When InAl3As4 (Pm) (on the lattice of GaAl3As4) is calculated with PBE, the ⟨d_NN⟩ is 2.458 Å and the mean distance d_avg of the 4 nearest atoms from the In site is 2.592 Å.
When PbSiGe₂ (P-4m2) (+1% uniaxial strain along [110], other dimensions held) is calculated with PBEsol, the ⟨d_NN⟩ is 2.517 Å, the distance from germanium to the closest atom in its first coordination shell is 2.460 Å and the longest Ge–X distance (X = first-shell neighbor) is 2.689 Å.
When MnNiTi₂O₆ (R3) (+2.25% shear strain between [11-20] and [0001]) is calculated with PBE, the ⟨d_NN⟩ is 1.921 Å, the distance from nickel to the closest atom in its first coordination shell is 2.062 Å and the longest Ni–X distance (X = first-shell neighbor) is 2.152 Å.
When Ti₃Cu₂Al (Pmmn) (+2.4% uniaxial strain along [010], other dimensions held) is calculated with r²SCAN, the ⟨d_NN⟩ is 2.620 Å, the distance from titanium to the closest atom in its first coordination shell is 2.714 Å and the longest Ti–X distance (X = first-shell neighbor) is 3.052 Å.
We ran PBEsol on CdSnS₃ (R32) (+1.5% shear strain between [0001] and [11-20]) and found that its ⟨d_NN⟩ is 2.555 Å, its distance from cadmium to the closest atom in its first coordination shell is 2.548 Å and its longest Cd–X distance (X = first-shell neighbor) is 2.825 Å.
We ran PBEsol on a sheet of MnTe and found that its ⟨d_NN⟩ is 2.532 Å, its out-of-plane distance between the outermost atoms is 3.509 Å, its unit-cell edge length a is 3.651 Å and its mean distance d_avg of the 8 nearest atoms from the Mn site is 2.557 Å.
When InB₂N₃ (Cm) (+4.5% shear strain between [100] and [010]) is calculated with PBE, the ⟨d_NN⟩ is 1.567 Å, the distance from boron to the closest atom in its first coordination shell is 1.440 Å and the longest B–X distance (X = first-shell neighbor) is 1.530 Å.
We ran PBE on GeSi₈C (Imm2) (+2.25% shear strain between [010] and [100]) and found that its ⟨d_NN⟩ is 2.265 Å, its distance from carbon to the closest atom in its first coordination shell is 2.102 Å and its longest C–X distance (X = first-shell neighbor) is 2.105 Å.
We ran PBE on a sheet of VS2 and found that its ⟨d_NN⟩ is 2.360 Å, its out-of-plane distance between the outermost atoms is 2.942 Å and its mean distance d_avg of the 3 nearest atoms from the S site is 2.360 Å.
When a freestanding sheet of Ge₂PtS₃Se₃ (+0.5% biaxial strain in its plane) is calculated with PBE, the ⟨d_NN⟩ is 2.452 Å, the out-of-plane distance between the outermost atoms is 3.068 Å, the distance from germanium to the closest atom in its first coordination shell is 2.415 Å and the longest Ge–X distance (X = first-shell neighbor) is 2.585 Å.
When HgCdSeTe (R3m) (on the lattice of HgZnSeTe) is calculated with PBEsol, the ⟨d_NN⟩ is 2.791 Å and the mean distance d_avg of the 6 nearest atoms from the Cd site is 2.813 Å.
We ran PBE on c-BN (+2.4% uniaxial strain along [110], other dimensions held) and found that its ⟨d_NN⟩ is 1.570 Å, its distance from boron to the closest atom in its first coordination shell is 1.570 Å and its longest B–X distance (X = first-shell neighbor) is 1.595 Å.